non-crystalline Ta$_{2}$O$_{5}$ carrying 4.7 OH per nm² of surface, N atom (in C6H19N3OTa; bonded to 2 C and Ta; one of 3 alike) of the adsorbed product of the step O-Ta(NMe2)4* + H2O → O-Ta(NMe2)3(OH)* + HNMe2 (earlier: Ta(NMe2)5 binds at O-H and loses NMe2 as HNMe2), adsorption density 0.79 nm⁻² by HSE06 ΔSCF on r2SCAN+rVV10 geometries (remark: not checked against measurements; one small patch, and a learned potential made the glass; the surface is metastable, as it has a lower form; the product may have lower forms) => core-level N 1s binding-energy shift relative to N bonded to 2 C and Ta in gaseous Ta(NMe2)5, a mean over 5 such atoms 0.02 eV
hydroxylated monoclinic HfO2(-111), with 2.3 terminal OH and 2.3 bridging OH per nm², N atom (bonded to 2 C and Si, and to Hf of the surface) of intact adsorbed SiH2(NMe2)2, coverage 0.76 per nm² by PBEsol ΔSCF on r2SCAN+rVV10 geometries (remark: not checked against measurements; a bond of the surface opens) => core-level N 1s binding-energy shift (relative to N bonded to 2 C and Si in gaseous SiH2(NMe2)2) -0.23 eV
clean (010) face of orthorhombic NiSi (Pnma, shortest axis b), N atom (bonded to 2 H and C, and to Si of the surface) of intact adsorbed tBuNH2, adsorption density 0.89 nm⁻² by RPBE ΔSCF on r2SCAN+rVV10 geometries (remark: not checked against measurements; the thin slab distorts; the surface is metastable, as it has a lower form) => core-level N 1s binding-energy shift (relative to N bonded to 2 H and C in gaseous tBuNH2, after adding the adsorbate-free surface's work function) 0.64 eV
non-crystalline SiO$_{2}$ carrying 4.1 OH per nm² of surface, N atom (in C7H11NZr; bonded to 2 C and Zr; accepting an H bond from O) of the adsorbed product of the step O-H* + O-Zr(C5H5)(NMe2)2* → (O)2Zr(C5H5)(NMe2)* + HNMe2 (earlier: ZrCp(NMe2)3 binds at O-H and loses NMe2 as HNMe2), adsorption density 0.69 nm⁻² by r2SCAN ΔSCF on r2SCAN+rVV10 geometries (remark: not checked against measurements; one small patch, and a learned potential made the glass; the surface is metastable, as it has a lower form; the product may have lower forms) => N 1s core-level binding-energy shift relative to N bonded to 2 C and Zr in gaseous ZrCp(NMe2)3, averaged over 3 such atoms 1.05 eV, initial-state part of the N 1s shift (relative to N bonded to 2 C and Zr in gaseous ZrCp(NMe2)3, a mean over 3 such atoms) 1.54 eV, final-state (screening) part of the N 1s shift (relative to N bonded to 2 C and Zr in gaseous ZrCp(NMe2)3, a mean over 3 such atoms) -0.49 eV
hydroxylated hexagonal La2O3(0001), with 10.0 OH per nm², N atom (in C6H6N; bonded to H and C, and to 2 La of the surface) of the adsorbed product of the step OH* + aniline → NHPh* + H2O, coverage 0.83 per nm² by HSE06 ΔSCF on r2SCAN+rVV10 geometries (remark: not checked against measurements; one of several forms of this termination; the surface is metastable, as it has a lower form; the product may have lower forms; a little less sure, as it converged slowly) => ΔE$_{B}$(N 1s) relative to N bound to 2 H and C in aniline vapor -4.49 eV
SiO$_{2}$/Si$_{3}$N$_{4}$ (model 2), N atom (bonded to 3 Si at 1.73 to 1.77 Å; 3.2 Å from the defect's centre; 5.2 Å into the amorphous Si3N4 from the other interface) at a Si dangling bond (backed by three N) (charge -1; 5.4 Å into the amorphous Si3N4 from the interface) in a stack by r2SCAN ΔSCF on HSE06 geometries (remark: atoms' shifts narrowly missed their lab check; one small model of the interface; the defect has rebonded away from its first site) => ΔBE(N 1s) vs. the interior mean of defect-free amorphous Si$_{3}$N$_{4}$ 0.16 eV
bare AlN(10$\bar{1}$0) surface, N atom (in C10H24N3W; bonded to 2 C and W, and to Al of the surface) of reacted W(NtBu)2(NMe2)2 (split into C10H24N3W (on Al and N) and C2H6N (on Al)), adsorption density 0.59 nm⁻² by PBEsol ΔSCF on r2SCAN+rVV10 geometries (remark: not checked against measurements; other products may be lower) => ΔBE N 1s (ref. N bonded to 2 C and W in gaseous W(NtBu)2(NMe2)2) 0.62 eV
Ge, Sb$_\text{Ge}$-N$_\text{Ge}$ pair, at the measured lattice, charge 0, atom: N with 3 Ge at 1.94 to 1.95 Å, part of the defect by HSE06 ΔSCF on r2SCAN geometries (remark: such values missed their lab check; one k-point can split like atoms by about 0.3 eV) => ΔE$_{B}$(N 1s) relative to N_Ge (q = -1) 0.24 eV
GaN, F$_\text{i}$-Ca$_\text{Ga}$ pair, charge -2, atom: N with 3 Ga at 1.86 to 1.92 Å and 1 Ca at 2.29 Å, 2.3 Å from the defect by HSE06 ΔSCF on r2SCAN geometries (remark: such values missed their lab check) => N 1s core-level shift relative to the perfect crystal -2.00 eV
hydroxylated anatase TiO$_{2}$(001) at a terminal OH coverage of 4.7 nm⁻², N atom (in C11H24HfN3; bonded to 2 C and Hf; N-C 1.45 Å, N-Hf 2.08 Å) of reacted HfCp(NMe2)3 (turned into C11H24HfN3 (with H from the slab, on O)), adsorption density 0.78 nm⁻² by PBEsol ΔSCF on r2SCAN+rVV10 geometries (remark: not checked against measurements; the real surface's full reconstruction is left out; other products may be lower) => nitrogen 1s core-electron binding-energy shift relative to N bonded to 2 C and Hf in gaseous HfCp(NMe2)3, averaged over 3 such atoms -0.36 eV
β-Si$_{3}$N$_{4}$, Hf$_\text{Si}$-B$_\text{Si}$ pair, charge -1, atom: N with 1 B at 1.52 Å, 1 Si at 1.67 Å and 1 Hf at 1.97 Å, 1.5 Å from the defect by HSE06 ΔSCF on r2SCAN geometries (remark: such values missed their lab check) => N 1s XPS chemical shift vs. the equivalent site in the defect-free crystal -1.74 eV, N 1s XPS chemical shift vs. the mean of all nitrogen sites in the defect-free crystal -2.04 eV
bare (111)-oriented iridium surface, N atom (in C2H5N; bonded to 2 C, and to 2 Ir of the surface) of the adsorbed product of the step NMe2* → MeN=CH2* + H* (earlier: NMe2 is adsorbed alone), adsorption density 0.98 nm⁻² by RPBE ΔSCF on r2SCAN+rVV10 geometries (remark: not checked against measurements; the product may have lower forms) => core-level N 1s binding-energy shift (relative to N bonded to H and 2 C in gaseous HNMe2, after adding the adsorbate-free surface's work function) -0.90 eV
H/Ru(0001) (1 ML, fcc hollow), N atom (in a molecule with no bond to the surface; bonded to 2 C and Si; one of 2 alike) of intact adsorbed SiMe2(NMe2)2, adsorption density 0.99 nm⁻² by PBEsol ΔSCF on r2SCAN+rVV10 geometries (remark: not checked against measurements; at best metastable, as a reacted form is lower; the hole is probably overscreened in this small cell) => E$_{B}$(N 1s) + Φ(adsorbate-free surface) − E$_{B}$(N 1s, N bonded to 2 C and Si in SiMe2(NMe2)2 gas) -0.50 eV
polar-oriented Al$_{0.25}$Ga$_{0.75}$N with Si$_{3}$N$_{4}$ overlayers, N atom (bonded to 2 Si at 1.70 to 1.73 Å and 1 Ga at 1.86 Å; 2.9 Å from the defect's centre; 1.1 Å into the amorphous Si3N4 from the interface at the metal face (0001) of Al0.25Ga0.75N) at an N dangling bond (backed by two Si and one Al) with Se in place of the N (charge 0; 1.4 Å into the amorphous Si3N4 from the interface at the metal face (0001) of Al0.25Ga0.75N) in a stack by r2SCAN ΔSCF on HSE06 geometries (remark: atoms' shifts narrowly missed their lab check; one small model of the interface; includes this model's interface dipole) => N 1s binding energy shift referenced to the average in the interior of defect-free Al$_{0.25}$Ga$_{0.75}$N -0.60 eV
hydroxylated rutile SnO$_{2}$(110) with surface densities of 4.7 terminal and 4.7 bridging OH per nm², N atom (in H3N2; bonded to 2 H and N; accepting an H bond from O, donating an H bond to O) of the adsorbed product of the step OH* + N2H4 → NHNH2* + H2O, adsorption density 0.78 nm⁻² by r2SCAN ΔSCF on r2SCAN+rVV10 geometries (remark: not checked against measurements; the product may have lower forms) => N 1s BE shift (reference: N attached to N and 2 H in N$_{2}$H$_{4}$ vapor) -0.26 eV, initial-state N 1s CLS vs. N with 2 H and one N as nearest neighbors in N$_{2}$H$_{4}$ vapor 1.72 eV, N 1s final-state shift vs. N with 2 H and one N as nearest neighbors in N$_{2}$H$_{4}$ vapor -1.98 eV
TiN(001)/monoclinic HfO$_{2}$(010)/TiN(001) capacitor, N atom (bonded to 6 Ti at 2.02 to 2.15 Å; 3.0 Å from the defect's centre; 2.1 Å into the electrode from the electrode's outer plane) at C on N's site (in the electrode's outer plane) in a stack by LAK ΔSCF on r2SCAN geometries (remark: atoms' shifts narrowly missed their lab check; one small model of the interface; the stack has a lower, rebuilt form) => N 1s core-level shift relative to the same atom in the defect-free structure -0.07 eV